First-principles data

When an O atom (bonded to 2 Ga and 1 Zn; 3.95 Å from the defect) at an O vacancy holding one H (charge -1; as H on metal; the missing O was bonded to 3 Ga; nearest metals Ga at 1.4 Å, In at 2.1 Å, Zn at 2.4 Å, Ga at 3.3 Å and Ga at 3.4 Å) in amorphous In-Ga-Zn oxide (In:Ga:Zn = 1:3:2) is calculated with LAK on r²SCAN geometries (remark: such values missed their lab check; a learned potential made the glass; metals trap two of the electrons, and in HSE06 such forms are almost never as stable as charge +1), the quadrupole coupling C_Q of ¹⁷O is 4.46 MHz. When a substrate-free layer, 0.94 nm thick, parallel to the (111) plane of Al3Sc (scandium trialuminide) (space group Pm-3m) (number of atomic layers N = 4) is calculated with PBEsol on rescaled r²SCAN geometries, the density of states at the Fermi level is 0.617 states/(eV atom). We ran PBE0-D3(BJ)//ωB97X-D3(BJ) on the gas-phase dissociative ionization e⁻ + nPrCOOH → CH3CH2CH2CO2 + H⁺ + 2 e⁻ (parent molecule: butyric acid) and found that its thermochemical threshold energy at 0 K is 18.07 eV. When Si2H6* dissociation to SiH3SiH2* + H* on Cl/Rh(111) with 6.0 Cl atoms/nm² (cell cross-section 1.01 nm^2) is calculated with RPBE//rev-vdW-DF2 (remark: the saddle has no imaginary mode on a rigid slab; the saddle is mainly another motion than the bond's breaking), the energy of the transition state relative to the gas-phase reactant is 0.40 eV. When the dipolar dissociation (DD) channel e⁻ + CH2Br2 → H⁻ + [CHBr2]⁺ + e⁻ (gas phase) is calculated with PBE0-D3(BJ)//ωB97X-D3(BJ) (remark: not checked against measurements), the thermochemical threshold energy at 0 K is 11.49 eV. We ran ωB97M-V/SMD//B3LYP-D4 on the second intermediate in the aqueous oxidation of the Ge-Si bond of Ge(SiH3)(OH)2-SiH3 (a cluster model of SiGe) by H2O2 (1 further explicit water, etchant at 1 mol/L, multistep oxidation; at this point: with the bond broken and nothing in its place) and found that its intrinsic atomic orbital charge on the central Ge is 0.42 e and its intrinsic atomic orbital charge on the leaving Si is 1.01 e. When the reaction N-H* + Ru(EtCp)(dmpd) → N-Ru(EtCp)* + Hdmpd (Ru(EtCp)(dmpd) = (2,4-dimethylpentadienyl)(ethylcyclopentadienyl)ruthenium) on amorphous Si3N4 with 4.3×10¹⁴ cm⁻² NH2 and 4.3×10¹⁴ cm⁻² NH (1.16 nm² supercell, gas pressure 10 Pa) is calculated with transition-state theory on HSE06-D3(BJ)//r²SCAN+rVV10 (remark: not checked against measurements; its edge-sharing tetrahedra may be unusually reactive; one patch of a glass that a learned potential made; the slab has a lower form), the Arrhenius activation energy of desorption of the gaseous product (250 °C) is 1.67 eV and the log10 of the rate constant of desorption of the gaseous product in s⁻¹ (250 °C) is 4.0. When the reaction O-H* + HfCp2Me2 → O-Hf(C5H5)Me2* + CpH (HfCp2Me2 = bis(cyclopentadienyl)dimethylhafnium) at a full inhibitor layer of trimethoxy(propyl)silane (bound by Si(nPr)(OMe)3 + H* → SiC5H13O2* + CH4O; 2.5 per nm²) on a-HfO2 (6.7 OH/nm²) (simulation cell cross-section 1.19 nm²) is calculated with optB88-vdW//r²SCAN+rVV10 (remark: not checked against measurements; from a constrained structure, not a true saddle; one patch of a glass that a learned potential made; other bonds change too), the transition-state energy (relative to the separated reactants) is 3.06 eV, the activation barrier (from the adsorbed state) is 3.95 eV and the shift of the transition-state energy by the inhibitor (inhibited less uninhibited surface, each at its best site) is 3.15 eV.